Computed values

fully H-covered Ge(111) surface (one terminal H per first-layer Ge), band of the symmetric Si-C stretch of CH3 bonded to Si (one mode per cell) at the reacting site after the step Ge-H* + SiMe3(NMe2) → Ge-SiMe3* + HNMe2, 1.2 nm² supercell / rev-vdW-DF2 (remark: the product may have lower forms) / harmonic wavenumber: 609 1/cm
hydroxylated (101) face of α-cristobalite SiO₂ with 4.9 OH nm⁻² present as single silanols, band of the C-H stretch of CH bonded to two C and Ir (mixed with the antisymmetric C-H stretch of CH2 bonded to two C; 5 modes per cell) at the reacting site after the step O-H* + Ir(EtCp)(cod) → O-Ir(cod)* + EtCpH (cod = 1,5-cyclooctadiene), 1.6 nm² supercell / DFT-PBEsol (remark: such values missed their lab check in r2SCAN+rVV10; another conformer than in r2SCAN+rVV10; the product may have lower forms) / harmonic vibrational frequency (intensity-weighted average): 3005 1/cm
bare W(110), band of the C-H stretch of CH3 bonded to Si and W (the lower in wavenumber of 2 such; 2 modes per cell) at the reacting site after the step SiMe3(NMe2) → SiMe3* + NMe2*, 1.1 nm² cell / rev-vdW-DF2 (remark: such values missed their lab check in r2SCAN+rVV10; the product may have lower forms) / harmonic vibrational frequency (intensity-weighted average): 2514 1/cm
hydroxylated monoclinic HfO2(001), with 7.6 bridging OH per nm², band of the bend of OH bonded to two Hf (the highest in wavenumber of 4 such; 2 modes per cell) at the reacting site after the step O-H* + O-HfCl3* → (O)2HfCl2* + HCl (earlier: HfCl4 binds at O-H and loses Cl as HCl; one surface proton had also moved), 1.1 nm² cell / DFT-PBEsol (remark: such values missed their lab check in r2SCAN+rVV10; the product may have lower forms) / harmonic vibrational frequency (intensity-weighted average): 1174 1/cm
β-Si3N4(0001) with 6.0 NH2 and 6.0 NH per nm², band of the symmetric N-H stretch of weakly hydrogen-bonded NH2 bonded to Si (5 modes per cell) at the reacting site after the step N-H* + MoF6 → N-MoF5* + HF, 1.5 nm² cell / r2SCAN+rVV10 (remark: such values missed their lab check in r2SCAN+rVV10; other bonds also changed, which the equation doesn't show; the product may have lower forms) / harmonic vibrational frequency (intensity-weighted average): 3516 1/cm / harmonic wavenumber ν̃ of the deuterated analogue (D instead of H): 2543 1/cm
amorphous InGaZnO₄ with 6.9 OH/nm², band of the O-H stretch of OH bonded to Ga and In (one mode per cell) at the reacting site before the step O-H* + ZnEt2 → O-ZnEt* + C2H6, 1.2 nm² supercell / rev-vdW-DF2 (remark: such values missed their lab check in r2SCAN+rVV10; one small patch, and a learned potential made the glass) / harmonic wavenumber: 3668 1/cm
HfZrO4 in Pc, C on O's site next to Sc on Hf's site, polar orthorhombic phase, Hf and Zr in alternate (001) planes, charge +2, at a 3-fold site of O, C1 symmetry, local vibrational mode: the 2nd highest of 2, mainly a stretch of O-C / PBEsol at r2SCAN's lattice (remark: its lab check passed, but had no case like this) / harmonic wavenumber: 915 1/cm
Rh(111) with no preadsorbed species, band of the N-N stretch of NH2 bonded to N and Rh (mixed with the wag of NH2 bonded to N and Rh; one mode per cell) at the reacting site after the step N2H4 → NHNH2* + H* (N2H4 dissociates at a bond to H), 1.0 nm² supercell / rev-vdW-DF2 (remark: such values missed their lab check in r2SCAN+rVV10; the product may have lower forms) / harmonic wavenumber: 887 1/cm
Si(110) covered with hydrogen except at the reacting site, band of the bend of SiH bonded to three Si (8 modes per cell) at the reacting site after the step BCl3(g) → BCl2* + Cl* (at two bonded surface atoms (bare Si and bare Si)), 1.3 nm² supercell / rev-vdW-DF2 (remark: the product may have lower forms) / harmonic vibrational frequency (intensity-weighted average): 610 1/cm
Ru(0001) with no preadsorbed species, gain peak (mostly the C-H stretch of CH3 bonded to N; the 3rd highest in wavenumber of 3 such) in the infrared difference spectrum (after less before, reacting groups only, field normal to the surface, 20 cm-1 line width) of the step SiMe3* → SiMe2* + Me* (earlier: SiMe3(NMe2) dissociates at its bond to NMe2), 1.0 nm² supercell / r2SCAN+rVV10 (remark: such values missed their lab check in r2SCAN+rVV10; the product may have lower forms) / harmonic wavenumber: 2789 1/cm
zinc-blende gallium arsenide, oxygen-on-arsenic substitution neighboring the hydrogen interstitial (O_As–Hᵢ), charge 0, C3v symmetry, local vibrational mode: the highest of 4, mainly a stretch of Ga-H / PBEsol at r2SCAN's lattice (remark: the cell may be too small) / harmonic frequency calculated in the 64-atom host supercell with one k-point: 1939 1/cm
Mo(110) with no preadsorbed species, gain peak (mostly the scissor of CH2 bonded to C and two Mo) in the infrared difference spectrum (after less before, reacting groups only, field normal to the surface, 20 cm-1 line width) of the step Et* → CH2=CH2* + H* (earlier: Et is adsorbed alone), 1.1 nm² supercell / r2SCAN+rVV10 (remark: such values missed their lab check in r2SCAN+rVV10; the product may have lower forms) / harmonic wavenumber: 1394 1/cm